Simulation summary

TaVSi2As2 (P4mm), +3.6% biaxial strain in the (110) plane; N12-SX; electronic DOS in a window of about ±0.2 eV centered on the Fermi energy: 0.139 states/eV per atom